Co₂NiC (space group I-42m) | PBE | highest spin magnetic moment among all atomic sites 1.450 μB
Cs₄Rb₂Co₂O₅ (space group C2/m) | r²SCAN | highest spin magnetic moment among all atomic sites 2.450 μB